LaNbRu in P4/nmm by r²SCAN => product of resistivity and electron mean free path along the least favourable axis 11.2 ×10⁻¹⁶ Ω m²
magnesium aluminum vanadium oxide (Mg2AlVO6) in R3, no. 146 by r²SCAN => elastic modulus c11 340 GPa, elastic modulus c12 127 GPa, elastic modulus c13 77.4 GPa, elastic modulus c33 285 GPa, elastic modulus c44 68.9 GPa, elastic modulus c14 36.0 GPa
rubidium potassium cadmium fluoride (RbKCdF4) in I4mm, no. 107 by r²SCAN => theoretical direct gap Eg^dir 5.64 eV
C16H12F3NO2 in P-1, no. 2 by r2SCAN+rVV10 => energy separation between the two highest valence bands 0.08 eV
yttrium actinium bismuth oxide (YAcBi2O6) in R3, no. 146 by r2SCAN shifted to the HSE06 gap => real part of the refractive index at 589 nm with the electric field perpendicular to c 2.29, index of refraction along c at a wavelength of 589 nm 2.27
F12 Na6 Sb1 in R-3, no. 148 by r²SCAN => magnetization M 0.1 μ_B/atom
manganese tin oxide (Mn3SnO8) in P2, no. 3 by r2SCAN+U => magnetization M 0.0 μ_B/atom
NiPtCu intermetallic in I4mm, no. 107 by r²SCAN => magnitude of the Cu quadrupole coupling constant 1.21 MHz, highest ν_NQR(Cu) 0.604 MHz
MgInGa intermetallic in P-62m, no. 189 by r²SCAN => nearest-neighbour Mg–Ga distance 2.77 Å, nearest-neighbour In–Ga distance 2.90 Å
MnTiO4 in I-4m2 by r2SCAN+U shifted to the HSE06 gap => real part of the refractive index at 589 nm with the electric field perpendicular to c 3.21, index of refraction along c at a wavelength of 589 nm 2.58
yttrium scandium hafnium nitride (YSc3Hf2N6) in C2/m, no. 12 by r²SCAN => reflectance dip wavelength 560 nm, reflectance at the dip 1 %
cubic CsSnI3 by r2SCAN+rVV10 => ratio of bulk to shear moduli (K/G) 1.94, speed of sound (longitudinal) 2.67 km/s, S-wave velocity VS 1.48 km/s, mean acoustic wave velocity 1.65 km/s, Debye temperature TD 136 K, lower limit of lattice thermal conductivity 0.24 W/m·K
scandium ruthenium tin boride (Sc2Ru5SnB2) in P4/mbm, no. 127 by r²SCAN => N(EF) 0.79 per eV per atom
iron palladium bromide (FePdBr4) in I-4, no. 82 by r2SCAN+U+rVV10 => critical temperature for antiferromagnetic order 33 K, mean-field estimate of the ordering temperature 43 K, Curie-Weiss temperature θCW -44 K, magnon bandwidth 5.6 meV, maximum spin-wave velocity 3.0 km/s
orthorhombic Ca2Si by GW (G0W0@r2SCAN) => theoretical direct gap Eg^dir 0.90 eV, Z(VBM) 0.72, quasiparticle residue at the bottom of the conduction band 0.74; vs lab value: band gap 0.9 eV (298 K, from conductivity slope or optical absorption edge, not stated which)
La2Zn5Al3 in P-4m2 by r²SCAN => V/N 20 Å³ per atom